Relaxed structures from a DFT study of these cases, among others:
- the reaction 1/2 O2(g) → O(surface) on initially bare Ir(111), after adsorbing 1.3 O per nm²
- the reaction O(g) → O(surface) on initially bare Ir(111), after adsorbing 1.3 O per nm²
- the reaction H2O(g) → O(surface) + H2(g) on initially bare Ir(111), after adsorbing 1.3 O per nm²
- the removal of one surface atom as Ir(g) on initially bare Ir(111), after adsorbing 1.3 O per nm²
- the removal of one surface atom as Ir(g) on bare Ir(111)
- the reaction 1/2 O2(g) → O(surface) on initially bare Ir(111), after adsorbing 3.9 O per nm²
- the reaction O(g) → O(surface) on initially bare Ir(111), after adsorbing 3.9 O per nm²
- the reaction H2O(g) → O(surface) + H2(g) on initially bare Ir(111), after adsorbing 3.9 O per nm²

They can include metastable forms and reference structures, such as a clean host or a free molecule. Learned potentials proposed many of the starting structures, and made any amorphous part.

The surface at one coverage (Ir60O), relaxed in r2SCAN+rVV10 with the first 24 atoms held:
61
Lattice="9.3909 0 0 -4.6954 8.1327 0 0 0 28" pbc="T T F"
Ir 3.13 0 2
Ir 7.826 0 2
Ir 0.783 1.356 2
Ir 5.478 1.356 2
Ir -1.565 2.711 2
Ir 3.13 2.711 2
Ir 0.783 4.066 2
Ir 5.478 4.066 2
Ir -1.565 5.422 2
Ir 3.13 5.422 2
Ir -3.913 6.777 2
Ir 0.783 6.777 2
Ir 1.565 0 4.213
Ir 6.261 0 4.213
Ir -0.783 1.356 4.213
Ir 3.913 1.356 4.213
Ir 1.565 2.711 4.213
Ir 6.261 2.711 4.213
Ir -0.783 4.066 4.213
Ir 3.913 4.066 4.213
Ir -3.13 5.422 4.213
Ir 1.565 5.422 4.213
Ir -0.783 6.777 4.213
Ir 3.913 6.777 4.213
Ir 0 0 6.413
Ir 4.709 0 6.401
Ir 2.35 1.353 6.424
Ir 7.045 1.359 6.423
Ir -0.003 2.711 6.424
Ir 4.696 2.711 6.418
Ir -2.354 4.078 6.401
Ir 2.341 4.055 6.4
Ir 0 5.422 6.418
Ir 4.692 5.421 6.424
Ir -2.345 6.781 6.423
Ir 2.349 6.774 6.424
Ir 3.118 0.001 8.642
Ir 7.827 0.001 8.619
Ir 0.782 1.354 8.62
Ir 5.477 1.354 8.622
Ir -1.558 2.7 8.642
Ir 3.13 2.714 8.622
Ir 0.785 4.067 8.622
Ir 5.481 4.066 8.622
Ir -1.566 5.42 8.622
Ir 3.136 5.433 8.642
Ir -3.913 6.779 8.619
Ir 0.781 6.78 8.622
Ir 6.21 0.001 10.79
Ir 3.904 1.363 10.793
Ir 6.259 2.7 10.794
Ir 1.591 2.756 10.791
Ir -0.772 4.062 10.793
Ir 3.924 4.071 10.793
Ir -3.104 5.378 10.79
Ir 1.563 5.434 10.793
Ir -0.791 6.771 10.794
Ir 1.595 0.001 10.858
Ir -0.797 1.381 10.858
Ir 3.899 6.753 10.857
O 0.001 0.002 12.131

The surface at one coverage (Ir60O3), relaxed in r2SCAN+rVV10 with the first 24 atoms held:
63
Lattice="9.3909 0 0 -4.6954 8.1327 0 0 0 28" pbc="T T F"
Ir 3.13 0 2
Ir 7.826 0 2
Ir 0.783 1.356 2
Ir 5.478 1.356 2
Ir -1.565 2.711 2
Ir 3.13 2.711 2
Ir 0.783 4.066 2
Ir 5.478 4.066 2
Ir -1.565 5.422 2
Ir 3.13 5.422 2
Ir -3.913 6.777 2
Ir 0.783 6.777 2
Ir 1.565 0 4.213
Ir 6.261 0 4.213
Ir -0.783 1.356 4.213
Ir 3.913 1.356 4.213
Ir 1.565 2.711 4.213
Ir 6.261 2.711 4.213
Ir -0.783 4.066 4.213
Ir 3.913 4.066 4.213
Ir -3.13 5.422 4.213
Ir 1.565 5.422 4.213
Ir -0.783 6.777 4.213
Ir 3.913 6.777 4.213
Ir 0.007 0.011 6.382
Ir 2.351 1.357 6.43
Ir 7.043 1.356 6.434
Ir 0 2.715 6.43
Ir 4.692 2.708 6.43
Ir 2.348 4.066 6.375
Ir 7.029 4.066 6.382
Ir -0.001 5.418 6.43
Ir 4.692 5.425 6.43
Ir -2.347 6.777 6.434
Ir 2.351 6.776 6.43
Ir 0.007 8.121 6.382
Ir 3.117 0.001 8.631
Ir 7.813 0 8.63
Ir 0.78 1.352 8.606
Ir 5.484 1.367 8.631
Ir -1.558 2.7 8.631
Ir 3.136 2.702 8.634
Ir 0.772 4.067 8.634
Ir 5.483 4.067 8.606
Ir -1.558 5.433 8.631
Ir 3.136 5.431 8.634
Ir -3.906 6.766 8.63
Ir 0.781 6.782 8.606
Ir 6.24 0.005 10.83
Ir 8.616 1.334 10.829
Ir 3.893 1.392 10.845
Ir 1.58 2.737 10.788
Ir 6.276 2.729 10.83
Ir -0.741 4.067 10.845
Ir 3.884 4.067 10.787
Ir -3.115 5.406 10.83
Ir 1.581 5.397 10.787
Ir 3.893 6.744 10.845
Ir -0.775 6.8 10.83
Ir -3.152 8.129 10.829
O 4.683 0.023 12.155
O -2.321 4.067 12.155
O 4.683 8.111 12.156

The surface at one coverage (Ir60O4), relaxed in r2SCAN+rVV10 with the first 24 atoms held:
64
Lattice="9.3909 0 0 -4.6954 8.1327 0 0 0 28" pbc="T T F"
Ir 3.13 0 2
Ir 7.826 0 2
Ir 0.783 1.356 2
Ir 5.478 1.356 2
Ir -1.565 2.711 2
Ir 3.13 2.711 2
Ir 0.783 4.066 2
Ir 5.478 4.066 2
Ir -1.565 5.422 2
Ir 3.13 5.422 2
Ir -3.913 6.777 2
Ir 0.783 6.777 2
Ir 1.565 0 4.213
Ir 6.261 0 4.213
Ir -0.783 1.356 4.213
Ir 3.913 1.356 4.213
Ir 1.565 2.711 4.213
Ir 6.261 2.711 4.213
Ir -0.783 4.066 4.213
Ir 3.913 4.066 4.213
Ir -3.13 5.422 4.213
Ir 1.565 5.422 4.213
Ir -0.783 6.777 4.213
Ir 3.913 6.777 4.213
Ir 4.694 0.007 6.401
Ir 2.341 1.343 6.441
Ir 7.045 1.359 6.43
Ir 0.007 2.713 6.401
Ir 4.687 2.699 6.405
Ir -2.349 4.074 6.401
Ir 2.341 4.053 6.405
Ir 0.002 5.426 6.43
Ir 4.688 5.41 6.441
Ir -2.356 6.765 6.405
Ir 2.354 6.78 6.401
Ir 4.689 8.12 6.405
Ir 5.472 1.354 8.6
Ir 3.128 2.707 8.6
Ir 7.821 2.703 8.637
Ir 0.784 4.061 8.6
Ir -1.571 5.42 8.6
Ir 0.778 6.769 8.637
Ir 5.476 6.773 8.6
Ir 3.132 8.127 8.6
Ir 3.125 0.003 8.652
Ir 0.788 1.352 8.652
Ir 5.473 4.069 8.652
Ir 3.135 5.419 8.652
Ir 3.935 1.362 10.837
Ir 8.568 1.391 10.841
Ir 1.56 2.734 10.837
Ir 6.312 2.694 10.842
Ir -0.799 4.039 10.771
Ir -3.108 5.428 10.838
Ir 1.525 5.457 10.841
Ir -0.731 6.761 10.842
Ir 3.908 6.8 10.837
Ir 1.549 8.105 10.771
Ir 1.617 0.091 10.922
Ir 3.965 4.157 10.922
O 9.332 0.037 12.138
O 4.757 2.679 12.137
O 2.289 4.103 12.138
O -2.287 6.745 12.137

The surface at one coverage (Ir60O6), relaxed in r2SCAN+rVV10 with the first 24 atoms held:
66
Lattice="9.3909 0 0 -4.6954 8.1327 0 0 0 28" pbc="T T F"
Ir 3.13 0 2
Ir 7.826 0 2
Ir 0.783 1.356 2
Ir 5.478 1.356 2
Ir -1.565 2.711 2
Ir 3.13 2.711 2
Ir 0.783 4.066 2
Ir 5.478 4.066 2
Ir -1.565 5.422 2
Ir 3.13 5.422 2
Ir -3.913 6.777 2
Ir 0.783 6.777 2
Ir 1.565 0 4.213
Ir 6.261 0 4.213
Ir -0.783 1.356 4.213
Ir 3.913 1.356 4.213
Ir 1.565 2.711 4.213
Ir 6.261 2.711 4.213
Ir -0.783 4.066 4.213
Ir 3.913 4.066 4.213
Ir -3.13 5.422 4.213
Ir 1.565 5.422 4.213
Ir -0.783 6.777 4.213
Ir 3.913 6.777 4.213
Ir 2.341 1.343 6.413
Ir 7.041 1.352 6.412
Ir -0.007 2.699 6.413
Ir 4.693 2.708 6.412
Ir 2.346 4.063 6.412
Ir 7.036 4.054 6.413
Ir -0.002 5.419 6.412
Ir 4.688 5.41 6.413
Ir -2.349 6.774 6.412
Ir 2.341 6.765 6.413
Ir -0.007 8.12 6.413
Ir 4.694 8.13 6.412
Ir 0.778 1.348 8.589
Ir 5.475 1.351 8.65
Ir 7.822 2.704 8.589
Ir 0.78 4.062 8.65
Ir 5.474 4.059 8.589
Ir 3.126 5.415 8.589
Ir 0.779 6.77 8.589
Ir 5.475 6.773 8.65
Ir -1.569 8.126 8.589
Ir 3.128 2.707 8.65
Ir -1.568 5.418 8.65
Ir 3.128 8.129 8.651
Ir 1.576 0.019 10.833
Ir -0.772 1.373 10.835
Ir 6.271 2.73 10.833
Ir 3.923 4.084 10.835
Ir 1.576 5.44 10.833
Ir -0.773 6.795 10.835
Ir 6.308 0.087 10.902
Ir 3.964 1.44 10.902
Ir 1.613 2.798 10.902
Ir -0.732 4.152 10.902
Ir -3.082 5.509 10.902
Ir 3.965 6.862 10.902
O 2.344 1.35 12.124
O -0.005 2.702 12.127
O 7.039 4.061 12.124
O 4.691 5.413 12.127
O 2.344 6.772 12.123
O -0.005 8.124 12.127

The surface at one coverage (Ir60O9), relaxed in r2SCAN+rVV10 with the first 24 atoms held:
69
Lattice="9.3909 0 0 -4.6954 8.1327 0 0 0 28" pbc="T T F"
Ir 3.13 0 2
Ir 7.826 0 2
Ir 0.783 1.356 2
Ir 5.478 1.356 2
Ir -1.565 2.711 2
Ir 3.13 2.711 2
Ir 0.783 4.066 2
Ir 5.478 4.066 2
Ir -1.565 5.422 2
Ir 3.13 5.422 2
Ir -3.913 6.777 2
Ir 0.783 6.777 2
Ir 1.565 0 4.213
Ir 6.261 0 4.213
Ir -0.783 1.356 4.213
Ir 3.913 1.356 4.213
Ir 1.565 2.711 4.213
Ir 6.261 2.711 4.213
Ir -0.783 4.066 4.213
Ir 3.913 4.066 4.213
Ir -3.13 5.422 4.213
Ir 1.565 5.422 4.213
Ir -0.783 6.777 4.213
Ir 3.913 6.777 4.213
Ir 9.388 0 6.426
Ir 2.338 1.332 6.419
Ir 7.047 1.364 6.418
Ir -0.003 2.712 6.387
Ir 4.692 2.71 6.387
Ir -2.356 4.089 6.419
Ir 2.352 4.057 6.418
Ir 0 5.424 6.406
Ir 4.693 5.421 6.426
Ir -2.363 6.777 6.391
Ir 2.352 6.776 6.383
Ir 0 8.13 6.406
Ir 3.138 0.007 8.629
Ir 0.78 1.334 8.596
Ir 5.483 1.342 8.627
Ir 3.116 2.721 8.61
Ir 7.812 2.702 8.61
Ir 0.786 4.08 8.628
Ir 5.475 4.089 8.595
Ir -1.558 5.415 8.628
Ir 3.137 5.432 8.666
Ir 0.81 6.778 8.663
Ir 5.454 6.778 8.663
Ir 3.136 8.123 8.666
Ir 6.274 0.038 10.834
Ir 3.993 1.344 10.838
Ir -0.805 1.399 10.8
Ir 3.89 4.024 10.8
Ir -0.703 4.079 10.839
Ir 1.579 5.384 10.833
Ir -0.771 6.778 10.783
Ir 6.256 2.659 10.855
Ir 1.561 2.765 10.855
Ir -3.165 5.501 10.892
Ir -3.165 8.054 10.891
O 2.376 1.384 12.043
O -2.319 4.038 12.044
O 9.244 0.008 12.096
O 4.548 5.414 12.096
O 4.726 2.658 12.16
O 0.031 2.765 12.16
O -2.247 6.778 12.175
Ir 3.185 6.778 12.336
O 1.864 5.432 12.72
O 1.864 8.124 12.72

The surface at one coverage (Ir60O12, net moment 0.4 μB), relaxed in r2SCAN+rVV10 with the first 24 atoms held:
72
Lattice="9.3909 0 0 -4.6954 8.1327 0 0 0 28" pbc="T T F"
Ir 3.13 0 2
Ir 7.826 0 2
Ir 0.783 1.356 2
Ir 5.478 1.356 2
Ir -1.565 2.711 2
Ir 3.13 2.711 2
Ir 0.783 4.066 2
Ir 5.478 4.066 2
Ir -1.565 5.422 2
Ir 3.13 5.422 2
Ir -3.913 6.777 2
Ir 0.783 6.777 2
Ir 1.565 0 4.213
Ir 6.261 0 4.213
Ir -0.783 1.356 4.213
Ir 3.913 1.356 4.213
Ir 1.565 2.711 4.213
Ir 6.261 2.711 4.213
Ir -0.783 4.066 4.213
Ir 3.913 4.066 4.213
Ir -3.13 5.422 4.213
Ir 1.565 5.422 4.213
Ir -0.783 6.777 4.213
Ir 3.913 6.777 4.213
Ir -0.002 0.006 6.413
Ir 2.338 1.35 6.41
Ir 7.027 1.35 6.426
Ir -0.004 2.723 6.387
Ir 4.694 2.709 6.386
Ir 2.352 4.073 6.404
Ir 7.028 4.075 6.395
Ir 0.009 5.418 6.431
Ir 4.703 5.428 6.422
Ir -2.346 6.775 6.391
Ir 2.351 6.782 6.399
Ir -0.001 8.121 6.407
Ir 0.782 1.34 8.589
Ir 3.115 2.713 8.591
Ir 7.806 2.723 8.594
Ir 0.778 4.102 8.649
Ir 5.487 4.101 8.597
Ir -1.59 5.415 8.603
Ir -3.917 6.786 8.611
Ir 5.494 1.349 8.651
Ir 3.152 5.442 8.651
Ir 0.801 6.786 8.713
Ir -1.555 8.121 8.652
Ir 3.138 8.125 8.669
Ir 3.938 4.01 10.73
Ir -0.802 1.437 10.774
Ir 3.8 1.456 10.82
Ir 1.588 2.698 10.796
Ir 6.245 2.735 10.841
Ir -0.827 4.066 10.837
Ir -0.945 6.636 10.796
Ir -3.092 8.011 10.801
Ir 6.431 0.045 10.917
Ir 1.761 5.381 10.919
O 4.813 5.485 11.714
O 4.605 0.002 11.853
O -0.002 0.066 11.907
O 0.039 5.429 11.997
O 0.092 2.705 12.106
O 4.676 2.724 12.14
O 7.027 4.037 12.174
O -2.4 6.783 12.225
Ir 3.453 6.746 12.468
O 2.406 5.248 12.793
O 2.256 8.119 12.838
Ir 6.089 5.254 13.317
O 4.845 6.573 13.842
O 6.37 4.507 14.802

The surface at one coverage (Ir60O18, net moment 0.9 μB), relaxed in r2SCAN+rVV10 with the first 24 atoms held:
78
Lattice="9.3909 0 0 -4.6954 8.1327 0 0 0 28" pbc="T T F"
Ir 3.13 0 2
Ir 7.826 0 2
Ir 0.783 1.356 2
Ir 5.478 1.356 2
Ir -1.565 2.711 2
Ir 3.13 2.711 2
Ir 0.783 4.066 2
Ir 5.478 4.066 2
Ir -1.565 5.422 2
Ir 3.13 5.422 2
Ir -3.913 6.777 2
Ir 0.783 6.777 2
Ir 1.565 0 4.213
Ir 6.261 0 4.213
Ir -0.783 1.356 4.213
Ir 3.913 1.356 4.213
Ir 1.565 2.711 4.213
Ir 6.261 2.711 4.213
Ir -0.783 4.066 4.213
Ir 3.913 4.066 4.213
Ir -3.13 5.422 4.213
Ir 1.565 5.422 4.213
Ir -0.783 6.777 4.213
Ir 3.913 6.777 4.213
Ir 7.048 1.35 6.385
Ir 2.345 1.352 6.403
Ir 0.007 2.703 6.41
Ir 4.697 2.717 6.415
Ir 2.355 4.056 6.432
Ir 7.034 4.075 6.412
Ir 0.003 5.421 6.42
Ir 4.689 5.427 6.448
Ir -2.347 6.784 6.408
Ir 2.343 6.771 6.413
Ir 0.004 8.128 6.39
Ir 4.695 8.126 6.398
Ir 3.124 0.026 8.634
Ir 5.482 1.371 8.595
Ir -1.561 2.722 8.56
Ir 3.137 2.704 8.6
Ir 0.746 4.048 8.579
Ir 5.444 4.093 8.618
Ir -1.599 5.41 8.577
Ir 3.087 5.411 8.629
Ir -3.887 6.781 8.609
Ir 0.788 6.759 8.58
Ir 3.118 8.123 8.577
Ir 0.747 1.351 8.697
O 0.638 4.008 10.582
O 2.933 5.289 10.61
O -1.549 5.425 10.552
O 0.7 6.891 10.593
Ir 6.926 1.733 10.745
O 3.334 2.333 10.727
O 5.428 4.136 10.654
Ir 4.563 0.517 10.828
O -3.616 7.059 10.759
Ir 8.835 0.32 10.891
Ir 1.999 0.781 10.938
Ir -0.962 3.944 11.69
Ir 3.806 3.986 11.81
Ir 1.303 5.443 11.793
Ir -3.034 5.447 11.865
O 4.621 5.664 12.737
O -0.197 2.642 12.787
O 4.835 0.39 12.871
O 2.105 3.894 12.858
O 2.13 6.62 12.989
Ir 6.141 2.013 13.115
O 6.967 3.841 13.055
O -1.857 6.418 13.08
Ir 3.773 7.496 13.137
O 4.572 2.956 13.175
Ir 1.429 2.035 13.262
Ir 2.973 0.066 13.376
O 0.872 0.139 13.732
O 7.568 0.925 13.73
O 2.813 1.588 14.48
